Q: What does transition-state theory on rev-vdW-DF2//r2SCAN+rVV10 give for the reaction C6H11O* + H* → C6H12O at a full inhibitor layer of 3-hexyne (bound by hexyne + H* → C6H11*; 2.8 per nm²) on Cu2O(100) with 5.6 bridging OH per 100 Å² (model for the native oxide on copper) (simulation cell cross-section 1.43 nm²) (remark: r2SCAN+rVV10 missed its lab check on layers' densities and losses)?
A: The Arrhenius activation energy of the forward reaction (250 °C) is 1.35 eV, the log10 of the rate constant of the forward reaction in s⁻¹ (250 °C) is -0.8, the log10 of the reverse rate constant in s⁻¹ (250 °C) is 12.7, the Arrhenius activation energy of desorption of the gaseous product (250 °C) is 1.14 eV and the log10 of the rate constant of desorption of the gaseous product in s⁻¹ (250 °C) is 8.2.

Task: estimate the ωB97X-D3(BJ) result for the reactant complex of the gas-phase protolysis Co(acac)2 + HCOOH → Co(HCOO)(acac) + Hacac (quartet; Hacac: acetylacetone (enol), acac: acetylacetonate).
Answer: H-O distance (bond that the reaction forms) 1.49 Å and H-O Mayer bond order (bond that the reaction forms) 0.19

Q: What does GGA-PBEsol give for Nb_3 cluster supported on a MoS2 monolayer (not reacted with the substrate) (remark: the same calculation in r2SCAN+rVV10 missed its lab check; rests on an intact structure that is metastable against reacting with the surface)?
A: The energy of the heaped or upright form less the flat-lying form is 2.04 eV.

Task: estimate the r²SCAN result for an In atom (bonded to 5 O; 3.04 Å from the defect) at an O vacancy holding one H (charge +1; as H on metal; the missing O was bonded to 3 Ga; nearest metals Ga at 1.9 Å, Ga at 2.1 Å, Ga at 2.3 Å, In at 3.0 Å and Ga at 3.4 Å) in amorphous InGaO_x (In/Ga = 1/5) (remark: such values missed their lab check, which had only other elements; a learned potential made the glass).
Answer: quadrupole coupling C_Q of ¹¹⁵In -173 MHz and field-gradient asymmetry η 0.61

Task: estimate the ωB97X-D3(BJ) result for the encounter complex of TaI5 and SiF2 preceding the gas-phase insertion that yields Ta(SiF2I)I4 (singlet spin state).
Answer: entropy at 298 K and 1 bar relative to the separated reactants -159.7 J/(mol K), Ta-F distance (additional bond between the two reactants) 2.22 Å, Ta-F Mayer bond order (additional bond between the two reactants) 0.30 and total Hirshfeld charge on the first reactant's atoms 0.09 e

Q: What does r2SCAN with semicore states give for an O atom (bonded to 3 In and 1 Zn at 1.88 to 2.38 Å) in amorphous In-Ga-Zn oxide (In:Ga:Zn = 2:1:2) (defect-free, quenched sample 2) (remark: such values missed their lab check; a learned potential made the glass)?
A: The quadrupole coupling C_Q of ¹⁷O is 3.41 MHz.

Q: What does GGA-PBEsol give for wurtzite GaN with Lu on 16.7% of the cation sites ((0001) film at +2% biaxial strain, one quasi-random Ga40Lu8N48 cell) (remark: not checked against measurements)?
A: The electromechanical coupling kt² is 9.0 %.

Q: What does HSE06 ΔSCF on r2SCAN+rVV10 geometries give for a surface F atom (bonded to Hf of the adsorbate; 0.2 Å below the adsorbate-free surface's top heavy atom) beside reacted HfCl4 (split into Cl3FHf (with F from the slab, on F) and Cl (on Si)) on Si(100)-(2×1), with one F on each dimer atom (coverage 0.85 per nm²) (remark: its lab check passed, but had no case like this; other products may be lower)?
A: The core-level F 1s binding energy (from the vacuum level of the adsorbate-free surface, calibrated to one measured line) is 690.72 eV.

Q: What does rev-vdW-DF2 give for the reaction Al(C2H5)3Cl* → Al(C2H5)3* + Cl* on Al-terminated θ-CuAl2(001) (remark: the saddle is mainly another motion than the bond's breaking)?
A: The Al-Cl distance in the transition state (breaking bond) is 3.38 Å, the magnitude of the transition state's imaginary frequency (rigid slab) is 14 cm-1, the net Bader charge on the adsorbate in the transition state is -1.05 e and the zero-point correction to the forward barrier is -0.01 eV.

Task: estimate the RPBE//r2SCAN+rVV10 result for a neutral Te atom on Si's site in Si(001)-2x1:H (periodic surface cell, 2.36 nm²) (remark: r2SCAN+rVV10 missed its lab check).
Answer: segregation energy from the ninth atomic layer to the top atomic layer (negative if favourable) -0.80 eV, segregation energy from the ninth atomic layer to the second atomic layer (negative if favourable) -0.38 eV, segregation energy from the ninth atomic layer to the third atomic layer (between the dimer rows) (negative if favourable) -0.07 eV, segregation energy from the ninth atomic layer to the fourth atomic layer (between the dimer rows) (negative if favourable) -0.11 eV, segregation energy from the ninth atomic layer to the fourth atomic layer (under a dimer row) (negative if favourable) 0.20 eV and segregation energy from the ninth atomic layer to the sixth atomic layer (negative if favourable) 0.01 eV

Task: estimate the r2SCAN+rVV10 result for interstitial W inside the layer in free-standing monolayer 2H-WSe2 (remark: the same atoms are lower as another defect; not checked against measurements).
Answer: formation energy when neutral (from bcc W) 5.69 eV, formation energy when neutral (W-rich) 5.69 eV and formation energy when neutral (Se-rich) 7.31 eV

Task: estimate the DD-r2SCAN result for Au_Mg in rock-salt MgO (lowest-energy structure taken separately for each charge) (remark: the spin is unsure; the supercell may bias an open shell's anisotropy; not checked against measurements).
Answer: isotropic principal value of the elastic dipole (positive if it expands the crystal) (charge +1, Fermi level at the valence band top) 8.1 eV

Task: estimate the transition-state theory on rev-vdW-DF2//r2SCAN+rVV10 (no better than guessing on published processes) result for the initial uptake of methylsilane with no inhibitor on bare Si(100), with buckled dimers (p(2×2)) versus amorphous Si3N4 with 4.3 NH2 and 4.3 NH per nm² (at 10 Pa precursor) (remark: this method missed its lab check on sticking probabilities; first steps on ideal surfaces, not a film's selectivity; one patch of a glass that a learned potential made; the limits are for a further step that takes 1 s or no time; the slab has a lower form; this approach missed its lab check on selectivity; uptake on bare Si may be too low).
Answer: lower limit of log10 of the uptake rate on bare Si over that on Si3N4 (600 °C) 6.8 and upper limit of log10 of the uptake rate on bare Si over that on Si3N4 (600 °C) 8.4

Task: estimate the r²SCAN result for an O atom (neighbours Ga at 1.88 Å (which has 4 O), Zn at 1.97 Å (4 O), In at 2.06 Å (4 O); 2.78 Å from the defect) at an O vacancy (charge +2; the missing O was bonded to 3 In and 1 Ga; nearest metals Ga at 2.1 Å, In at 2.3 Å, In at 2.4 Å, In at 2.5 Å and Zn at 3.1 Å) in amorphous InGaZnO4 (remark: not checked against measurements; a learned potential made the glass; includes a lasting rearrangement of the glass; without the cell's charged background, about 0.2 eV higher per unit of positive charge; with the core hole its sign may differ).
Answer: initial-state O 1s binding-energy shift (relative to its element's mean in the defect-free film) 0.46 eV and initial-state O 1s binding-energy shift (relative to the same atom without the defect) 0.73 eV

Q: What does HSE06 + Boltzmann transport with a constant mean free path give for intermetallic LiAg (No. 141) (structure optimized with r2SCAN) (remark: not checked against measurements; the lattice has imaginary phonons at 295 K in one or more functionals)?
A: The transverse orbital magnetoresistance Δρ/ρ (averaged over three axes, with field times mean free path at 100 T nm) is 0.90 %, the transverse orbital magnetoresistance Δρ/ρ (averaged over three axes, with field times mean free path at 1000 T nm) is 26 %, the longitudinal orbital magnetoresistance Δρ/ρ (averaged over three axes, with field times mean free path at 100 T nm) is 0.50 % and the longitudinal orbital magnetoresistance Δρ/ρ (averaged over three axes, with field times mean free path at 1000 T nm) is 17 %.

Task: estimate the HSE06 ΔSCF on r2SCAN+rVV10 geometries result for a C atom (bonded to 3 H and C) of intact adsorbed acetic acid on bare monoclinic HfO2(001) (coverage 0.95 per nm²) (remark: not checked against measurements; the surface is metastable, as it has a lower form; at best metastable, as a reacted form is lower; a bond of the surface opens).
Answer: core-level C 1s binding-energy shift (relative to C bonded to 3 H and C in gaseous AcOH) -1.13 eV